Calculated properties

H interstitial in low-density amorphous InGaZnO4 (5.53 g/cm³), charge -1, as a hydroxyl whose O is bonded to Ga at 1.84 Å, Zn at 1.95 Å, with the next O 2.29 Å from H by r2SCAN (remark: a learned potential made the glass; this method's wavenumbers just missed their lab check) -> calculated harmonic O-H stretch frequency 3789 1/cm, bond length d(O-H) 0.962 Å, Bader net charge on hydrogen 0.58 e
H at an interstitial site in amorphous In-Ga oxide (In:Ga = 1:2 at. ratio), charge +1, as a hydroxyl whose O is bonded to Ga at 1.96 Å, In at 2.23 Å, with the next O 2.37 Å from H by r2SCAN (remark: a learned potential made the glass; this method's wavenumbers just missed their lab check) -> calculated harmonic O-H stretch frequency 3646 1/cm, bond length d(O-H) 0.971 Å, Bader net charge on hydrogen 0.59 e
interstitial H in amorphous In-Ga oxide (In:Ga = 2:1), charge +1, as a hydroxyl whose O is bonded to Ga at 1.93 Å, In at 2.21 Å, Ga at 2.34 Å, with the next O 1.82 Å from H by r2SCAN (remark: a learned potential made the glass; this method's wavenumbers just missed their lab check) -> calculated harmonic O-H stretch frequency 3367 1/cm, bond length d(O-H) 0.983 Å, Bader net charge on hydrogen 0.61 e
interstitial H in amorphous In-Ga-Zn oxide (In:Ga:Zn = 2:1:3), charge -1, as a hydroxyl whose O is bonded to Zn at 1.96 Å, Zn at 1.98 Å, In at 2.39 Å, with the next O 1.88 Å from H by r2SCAN (remark: a learned potential made the glass; this method's wavenumbers just missed their lab check) -> calculated harmonic O-H stretch frequency 3410 1/cm, bond length d(O-H) 0.979 Å, Bader net charge on hydrogen 0.60 e
interstitial hydrogen in amorphous indium gallium zinc oxide (In:Ga:Zn = 1:3:6), charge +1, as a hydroxyl whose O is bonded to Ga at 1.85 Å, Ga at 2.04 Å, with the next O 1.72 Å from H by r2SCAN (remark: a learned potential made the glass; this method's wavenumbers just missed their lab check) -> calculated harmonic O-H stretch frequency 3334 1/cm, bond length d(O-H) 0.982 Å, Bader net charge on hydrogen 0.61 e
interstitial hydrogen in amorphous indium gallium zinc oxide (In:Ga:Zn = 1:1:2), charge +1, as a hydroxyl whose O is bonded to Zn at 1.90 Å, Zn at 2.07 Å, In at 2.34 Å, with the next O 1.57 Å from H by r2SCAN (remark: a learned potential made the glass; this method's wavenumbers just missed their lab check) -> calculated harmonic O-H stretch frequency 2767 1/cm, bond length d(O-H) 1.013 Å, Bader net charge on hydrogen 0.63 e
H at an interstitial site in amorphous In-Ga oxide (In:Ga = 1:1 at. ratio), charge -1, as a hydroxyl whose O is bonded to Ga at 1.94 Å, In at 2.28 Å, In at 2.40 Å, with the next O 1.64 Å from H by r2SCAN (remark: a learned potential made the glass; this method's wavenumbers just missed their lab check) -> calculated harmonic O-H stretch frequency 2953 1/cm, bond length d(O-H) 1.004 Å, Bader net charge on hydrogen 0.61 e
interstitial hydrogen in amorphous indium gallium zinc oxide (In:Ga:Zn = 5:1:6), charge +1, as a hydroxyl whose O is bonded to Zn at 2.01 Å, In at 2.17 Å, Zn at 2.32 Å, with the next O 1.61 Å from H by r2SCAN (remark: a learned potential made the glass; this method's wavenumbers just missed their lab check) -> calculated harmonic O-H stretch frequency 3160 1/cm, bond length d(O-H) 0.990 Å, Bader net charge on hydrogen 0.61 e
H at an interstitial site in amorphous In-Ga oxide (In:Ga = 1:5 at. ratio), charge +1, as a hydroxyl whose O is bonded to Ga at 1.93 Å, Ga at 2.03 Å, In at 2.46 Å, with the next O 1.76 Å from H by r2SCAN (remark: a learned potential made the glass; this method's wavenumbers just missed their lab check) -> calculated harmonic O-H stretch frequency 3099 1/cm, bond length d(O-H) 0.997 Å, Bader net charge on hydrogen 0.62 e